Calculated properties

clean W(110), reaction Hf(NEtMe)4 → Hf(NEtMe)3* + NEtMe* (Hf(NEtMe)4 = tetrakis(ethylmethylamido)hafnium) at a full inhibitor layer of butylphosphonic acid (bound by BuPO3H2 → PC4H10O3* + ½ H2; 5.4 per nm²), 1.48 nm² periodic slab, gas held at 10 Pa by transition-state theory on optB88-vdW//r2SCAN+rVV10 (remark: not checked against measurements; a surface atom is drawn up, over an unknown barrier; from a constrained structure, not a true saddle; its electronic state is in doubt; the final products' energy is unknown; the inhibitors move aside, over an unknown barrier; the top may be a constrained point on the way into the layer; with estimated vibrations) -> lg(r_net / s⁻¹) per site, competing pathways excluded, T = 150 °C -106.6, lg(r_net / s⁻¹) per site, competing pathways excluded, T = 250 °C -87.6, lg(r_net / s⁻¹) per site, competing pathways excluded, T = 350 °C -74.7
ZnO, In hopping between interstitial positions, path: the lowest for long-range travel within one plane, charge +3 by DFT-PBEsol (remark: depends on the cell's size; not checked against measurements) -> E_mig 1.26 eV, volume of migration, defined as +∂Em/∂p -0.1 Å^3, slope of migration energy vs. tensile biaxial strain in the (001) plane 37 meV/%, smallest signed change in migration barrier per unit tensile strain over all orientations, uniaxial stress along [100] -10 meV/%, largest (most positive) strain coefficient of the migration energy among orientations, under uniaxial tension along [100] 25 meV/%